1. amorphous InGaZnO$_4$ (a-InGaZnO$_4$), Zn atom (bonded to 5 O; 3.62 Å from the defect) at interstitial H (charge +1; as a hydroxyl; nearest metals Ga at 2.4 Å, Ga at 2.5 Å, In at 2.5 Å, In at 2.6 Å and Zn at 3.3 Å): r2SCAN meta-GGA (remark: not checked against measurements; a learned potential made the glass; without the cell's charged background, about 0.2 eV higher per unit of positive charge; with the core hole its sign may differ) initial-state Zn 1s core-level shift (CLS) from the mean Zn binding energy in the defect-free film 0.21 eV, Zn 1s binding energy shift in the initial-state approximation, relative to the same atom without the defect 0.24 eV